Calculated properties

r²SCAN gives the neutral Ru_Rh defect in RuRhPt6 [P4/mmm, #123] (32-atom simulation cell) an average outward displacement of the defect's nearest neighbors of -0.013 Å and a largest displacement magnitude among host-lattice atoms of 0.020 Å. r²SCAN gives the neutral V_Ta defect (14-fold site) in Ta7Ir [Pm-3, #200] (32-atom simulation cell) an average outward displacement of the defect's nearest neighbors of -0.008 Å and a largest displacement magnitude among host-lattice atoms of 0.310 Å.